Calculations on ScInO3 in R-3 with PBEsol yield a Debye temperature from elastic wave velocities of 484.9 K.
Calculations on Li3NO4 in Pnma with PBE yield a Debye temperature from elastic wave velocities of 664.8 K.
With PET-OMat-S (machine-learned potential), we obtain for ordered In0.4Al0.6As in R3m a Debye temperature from elastic wave velocities of 303.0 K.
Calculations on hexagonal-diamond germanium in P63/mmc with PBE yield a Debye temperature from elastic wave velocities of 331.6 K. Experiment gives Ge (diamond structure, Fd-3m) a Debye temperature of 370 K (approximate value).
Calculations on NaSbTe2 in R-3m with PBE yield a Debye temperature from elastic wave velocities of 187.2 K.
With LDA, we obtain for NaLiTe in P4/nmm a Debye temperature from elastic wave velocities of 242.5 K.
Calculations on orthorhombic iron diselenide with PBE yield a Debye temperature from elastic wave velocities of 459.7 K. When FeSe2 (Pnnm) is measured, the Debye temperature is 366 K (calorimetric).
With PBE, we obtain for HfSiC2 in P63mc a Debye temperature from elastic wave velocities of 397.0 K.
Calculations on SnSF2 in P4/mmm with r2SCAN yield a Debye temperature from elastic wave velocities of 382.6 K.
Calculations on PbSi5C6 in P3m1 with GFN1-xTB (tight binding) yield a Debye temperature from elastic wave velocities of 710.7 K.
With r2SCAN+rVV10, we obtain for NaAgSe in P4/nmm a Debye temperature from elastic wave velocities of 230.3 K.
Calculations on TiNbS4 in P21/c with PET-OMat-S (machine-learned potential) yield a Debye temperature from elastic wave velocities of 434.3 K.
With MACE-MPA-0 (machine-learned potential), we obtain for ordered CdSe0.5Te0.5 in R3m a Debye temperature from elastic wave velocities of 161.2 K.
Calculations on Ga3BAs3Sb in Cm with PET-OMat-S+D3(BJ) (machine-learned potential) yield a Debye temperature from elastic wave velocities of 312.8 K.
With LDA, we obtain for ordered ZnSe0.75Te0.25 in Pmm2 a Debye temperature from elastic wave velocities of 269.0 K.
With r2SCAN, we obtain for CoH (cobalt monohydride) in Fm-3m a Debye temperature from elastic wave velocities of 704.8 K.
With GFN1-xTB (tight binding), we obtain for B6P5As in Cm a Debye temperature from elastic wave velocities of 900.4 K.
Calculations on ZnTe in P6422 with PET-MAD-S 1.6 (machine-learned potential) yield a Debye temperature from elastic wave velocities of 248.7 K. Measurements on ZnTe (zinc blende, F-43m) find a Debye temperature of 215 K (effective value from Lamb-Mössbauer factor, 67Zn Mössbauer recoil-free fraction).
With PET-OMat-S (machine-learned potential), we obtain for δ′-niobium nitride a Debye temperature from elastic wave velocities of 699.8 K. When NbN (phase not stated) is measured, the Debye temperature is 309 K.
Calculations on Ga3PAs2 in I-4m2 with LDA yield a Debye temperature from elastic wave velocities of 371.3 K.
Calculations on wurtzite GaP in P63mc with PBEsol yield a Debye temperature from elastic wave velocities of 429.7 K. When GaP (zincblende, F-43m) is measured, the Debye temperature is 445 K.
Calculations on ordered InP0.75As0.25 in Pm with PET-MAD-S 1.6+D3(BJ) (machine-learned potential) yield a Debye temperature from elastic wave velocities of 268.7 K.
With PET-OMat-S (machine-learned potential), we obtain for AgTlSe2 in R-3m a Debye temperature from elastic wave velocities of 157.8 K.
Calculations on GaAlAsP in I212121 with PET-OMAD-S (machine-learned potential) yield a Debye temperature from elastic wave velocities of 380.1 K.